r²SCAN predicts that a (001)-oriented film of TaAl<sub>12</sub> (about 8 Å thick) (remark: doubtful) has a near-Fermi-level density of states (DOS, window half-width ≈ 0.2 eV) of 0.379 states/eV per atom.

SCAN gives triclinic ordered Sn<sub>0.0625</sub>Ge<sub>0.3125</sub>Si<sub>0.625</sub> [P1, triclinic] (remark: doubtful) an electron band mass of 0.27 m0.

PET-OMat-S (machine-learned potential) predicts that monoclinic Hf<sub>2</sub>CoNi<sub>3</sub>Si<sub>4</sub> (010) [Cm, monoclinic] (7.4 Å film) (remark: doubtful: the cells may differ in a second way, such as a distortion that only some of them made, so their differences needn't come from the stated change) has a surface energy σ of 2.1 J/m².

In experiments on TiO2 (P42/mnm), the smallest direct gap is 3.2 eV (rutile). r²SCAN predicts that rutile titanium dioxide has a calculated smallest direct gap of 2.236 eV.

PBE gives Nb substituting for Ti in TiTaC [Imma] (1 in 8) (remark: doubtful: it includes the strain energy of another functional's geometry) an energy of substitution of 0.3 eV.

MACE-MPA-0 (machine-learned potential) gives orthorhombic ordered Sn<sub>0.5</sub>Ge<sub>0.5</sub> [Imm2, orthorhombic] a volume per atom of 29 A^3/atom.

PBEsol gives rhombohedral ordered K<sub>0.5</sub>Na<sub>0.5</sub>F (11-20) [R-3m, rhombohedral] (5.2 Å film) a valence band maximum below the vacuum level of 5.7 eV.

PBEsol gives chalcopyrite BeSnAs<sub>2</sub> (110) (11.9 Å film) a valence band maximum below the vacuum level of 4.9 eV.

HSE06@PBE gives the O<sub>i</sub><sup>0</sup> defect in trigonal GaAl<sub>5</sub>N<sub>6</sub> [P3m1, trigonal] (48-atom cell) a calculated largest energy gap near the Fermi level of 4.894 eV and a calculated HOMO-LUMO gap of 4.894 eV.

When the (110) surface of GaAs (F-43m) is measured, the ionisation energy is 5.4 eV (single crystal, (110) face, cleaved surface, photoelectric yield spectra). optB88-vdW gives gallium arsenide (110) (10.2 Å film) a valence band maximum below the vacuum level of 5.1 eV.

In experiments on the (110) surface of GaP (F-43m), the ionisation energy is 5.98 eV (single crystal, (110) face, 1x1 surface). PBEsol gives gallium phosphide (110) (15.6 Å film) a valence band maximum below the vacuum level of 5.3 eV.

PBEsol gives the (100) surface of PdNiSi2 [P21] (13.4 Å film) a near-Fermi-level density of states (DOS, window half-width ≈ 0.2 eV) of 0.393 states/eV per atom.

WC gives aragonite-type lead carbonate (010) (7.7 Å film) a valence band maximum below the vacuum level of 6.6 eV.

r²SCAN predicts that In substituting for Ge in SnGe2Si3N8 [C2/m] (12.5% In) (remark: doubtful: the moment doesn't fit the electron count, so bands are partly filled on this k-mesh) has a calculated largest energy gap near the Fermi level of 1.687 eV and a calculated HOMO-LUMO gap of 0.000 eV.

PBEsol predicts that monoclinic CaZrTa<sub>2</sub>O<sub>8</sub> [C2, monoclinic] has a unit-cell edge length a of 6.818 Å, a cell parameter along the b axis of 10.73 Å and a unit-cell parameter c of 4.994 Å.

PBEsol gives rhombohedral ordered NaTa<sub>0.5</sub>Nb<sub>0.5</sub>O<sub>3</sub> [R3, rhombohedral] an electron band mass of 0.61 m0.

SevenNet-l3i5 (machine-learned potential) gives trigonal BaCd<sub>2</sub>SbBi [P3m1, trigonal] a formation energy per atom of -0.5 eV/atom.

r²SCAN gives the H<sub>i</sub><sup>0</sup> defect in theta-alumina (60-atom cell, O-rich) an E<sub>form</sub> of 3.4 eV.

optB88-vdW gives the Sb<sub>Se</sub> defect (site 3 of 4) in trigonal TiSnSe<sub>4</sub> [P3m1, trigonal] (1 in 16) (remark: doubtful) an energy of substitution of 1.7 eV.

LDA predicts that Si substituting for N in Li2CN2 [I4/mmm] (1 in 18) has a total spin moment m<sub>s</sub> of the cell of 1 Bohr magnetons and a highest spin magnetic moment among all atomic sites of 0.485 Bohr magnetons.

PBE predicts that tetragonal Mg<sub>2</sub>CdAs<sub>2</sub> [P-4m2, tetragonal] has a formation energy per atom of -0.4 eV/atom.

r²SCAN gives the O<sub>i</sub><sup>0</sup> defect in cubic Mo<sub>6</sub>InAs [Pm-3, cubic] (32-atom cell) a near-Fermi-level density of states (DOS, window half-width ≈ 0.4 eV) of 0.539 states/eV per atom.

Experimentally, La (α, hexagonal, P63/mmc) has a work function of 3.5 eV. PBE+D3(BJ) predicts that hexagonal close-packed lanthanum (0001) (15.2 Å film) has a work function φ of 3.2 eV.

SevenNet-0 (machine-learned potential) predicts that the (10-10) surface of NiAs-type SnCu [P63/mmc] (10.9 Å film) has a surface energy σ of 0.5 J/m².

PBE gives the Bi<sub>Sb</sub><sup>0</sup> defect in a sheet of SnBiSbTe<sub>4</sub> (28-atom cell) a valence band maximum below the vacuum level of 5.1 eV.

HSE06 gives CdZnTeSe [Pmm2] a calculated energy gap of 1.4 eV.

MACE-MPA-0 (machine-learned potential) gives Ti4Al3Si5 [Cm] a formation energy per atom of -0.5 eV/atom.

PBEsol+D3(BJ) gives a 2D sheet of ordered GaSe<sub>0.625</sub>Te<sub>0.125</sub>S<sub>0.25</sub> a hole conductivity effective mass (directional harmonic mean) of 0.257 m0.

r2SCAN+D3(BJ) predicts that the Sb<sub>S</sub> defect (site 5 of 7) in trigonal W<sub>3</sub>NbS<sub>7</sub>Se [P3m1, trigonal] (4.76% Sb) has a unit-cell edge length a of 3.236 Å, a unit-cell parameter c of 24.87 Å, an average nearest-neighbor distance at the 3-coordinate dopant site of 2.767 Å and a change in average atomic volume of 1.166 %.

PBE+D3(BJ) predicts that the V<sub>Te</sub><sup>0</sup> defect in trigonal WNbS<sub>3</sub>Te [P3m1, trigonal] (24-atom cell) has an average nearest-neighbor outward relaxation at the defect site of 0.000 Å and a maximum host-atom displacement of 0.516 Å.

PBE predicts that the Zn<sub>Al</sub> defect (site 1 of 2) in trigonal ordered Sc<sub>0.25</sub>Ga<sub>0.25</sub>Al<sub>0.5</sub>N [P3m1, trigonal] (1 in 8) (remark: doubtful: it includes the strain energy of another functional's geometry) has an energy of substitution of 4.0 eV.

When HgTe (F-43m) is measured, the ionisation energy is 5.5 eV (photoelectric threshold). PBEsol gives cubic mercury telluride (110) [F-43m, cubic] (9.3 Å film) a valence band maximum below the vacuum level of 4.9 eV.